Computed values

The solute Ag on the (0001) surface of Ru (space group P63/mmc) (unreconstructed, with the B step (close-packed, with a triangular microfacet), on the vicinal (01-19) surface with terraces 10.5 Å wide on average, between A and B steps in turn, one Ag per 8.1 Å of step, relative to Ag in place of a top-layer Ru atom in the terrace's middle) was studied in PBEsol (remark: not checked against measurements), where its site energy E_site of an impurity substituting for a host Ru atom in the step-edge row equals -0.31 eV, its E_site (solute replacing top-layer Ru at the step foot) equals 1.17 eV, its relative energy of the step-bound adatom configuration (additional Ru atom taken at the bulk energy per atom) equals -0.30 eV and its site energy as a terrace adatom (extra Ru atom referenced to the bulk) equals 0.18 eV.
Within PBEsol on rescaled r²SCAN geometries (VASP), Si_Ga at the (111) extrinsic stacking fault in gallium arsenide (GaAs) (space group #216) (charge state +1, relative to its bulk site on the lower-energy side of the polar fault) (remark: not checked against measurements; uncertain by about 0.005 eV from the potential step across the fault) is found to have a site energy E_site in cubic (ABC) stacking at a distance of 1.2 Å from the central plane of the fault in the anion-face direction of -0.017 eV and an E_site at d = 2.0 Å from the fault center (cation-face side, hexagonal layer) of 0.000 eV.
Se on Si's site at the double Shockley stacking fault (6,2) on (0001) in SiC (space group P63mc) (4H polytype, Zhdanov numbers counted towards the Si face, charge 0, relative to its cubic site in the bulk) was studied in PBEsol on rescaled r²SCAN geometries (VASP) (remark: not checked against measurements; a lower structure may be missing), where its site energy E_site in cubic (ABC) stacking at a distance of 0.9 Å from the central plane of the fault in the anion-face direction equals 0.053 eV and its E_site at d = 1.6 Å from the fault center (cation-face side, cubic layer) equals 0.069 eV.
Substitutional Cd on the Ga sublattice at an anti-phase boundary on (110) in gallium phosphide (GaP) (space group #216) (after in-plane rigid-body translation from the ideal structure, charge state -1, relative to the same site in the bulk) was studied in PBEsol on rescaled r²SCAN geometries (VASP) (remark: not checked against measurements; the reference site may not be converged), where its E_seg (0.9 Å from the fault midplane, coordinated by 3 P + 1 Ga) equals 0.179 eV and its segregation energy at a site with 4 phosphorus neighbours, 2.9 Å from the fault centre equals -0.151 eV.
Sb on Ge's site at the coherent twin boundary on (111) in Ge (space group Fd-3m) (charge 0, with its carrier, as in a heavily doped crystal, relative to its site in the bulk) was studied in r²SCAN (VASP) (remark: not checked against measurements), where its segregation energy in a hexagonally stacked layer 1.2 Å from the fault centre equals -0.057 eV, its site energy at 2.1 Å from the fault center (cubic stacking) equals -0.034 eV, its site energy at 4.5 Å from the fault center (cubic stacking) equals 0.002 eV and its site energy at 5.3 Å from the fault center (cubic stacking) equals 0.000 eV.
Within PBEsol on rescaled r²SCAN geometries (VASP), Ga replacing Si at the coherent twin interface with (111) twin plane in silicon (Si) (space group #227) (net charge -1, measured from its energy on the bulk site) (remark: not checked against measurements) is found to have a segregation energy in a hexagonally stacked layer 1.2 Å from the fault centre of -0.021 eV and a site energy at 2.0 Å from the fault center (cubic stacking) of -0.001 eV.
Within RPBE on rescaled r²SCAN geometries (VASP), S_Al at the (111) intrinsic stacking fault in aluminum (Al) (space group #225) (vs. its position in the bulk host) (remark: not checked against measurements; a lower structure may be missing) is found to have a segregation energy in a hexagonally stacked layer 1.2 Å from the fault centre of -0.276 eV and a site energy at 3.5 Å from the fault center (cubic stacking) of -0.051 eV.
Within PBEsol on rescaled r²SCAN geometries (VASP), N_P at the (111) intrinsic stacking fault in indium phosphide (InP) (space group #216) (net charge 0, measured from its energy on the bulk site) (remark: not checked against measurements) is found to have a site energy at 0.4 Å from the fault center toward the anion face (hexagonal stacking) of -0.001 eV and an E_site at d = 3.0 Å from the fault center (cation-face side, hexagonal layer) of -0.009 eV.
Ge on In's site at the intrinsic stacking fault on (111) in InSb (space group F-43m) (charge +1, relative to its site in the bulk on the polar fault's lower-energy side) was studied in r²SCAN (VASP) (remark: not checked against measurements; uncertain by about 0.005 eV from the potential step across the fault), where its E_site at d = 0.5 Å from the fault center (cation-face side, hexagonal layer) equals 0.013 eV, its site energy at 3.3 Å from the fault center toward the anion face (hexagonal stacking) equals 0.024 eV, its E_site at d = 4.3 Å from the fault center (cation-face side, cubic layer) equals 0.006 eV and its site energy E_site in cubic (ABC) stacking at a distance of 7.1 Å from the central plane of the fault in the anion-face direction equals 0.013 eV.